Calculated properties

We ran DFT (r2SCAN) on interstitial Cu at the Σ5 (210)[001] symmetric tilt grain boundary in diamond-cubic Si (most stable interstitial site, charge 0, one solute atom per 0.99 nm²) (remark: not checked against measurements) and found that its ΔE$_{seg}$ from a bulk Si interstitial site (negative = attractive) is -0.43 eV.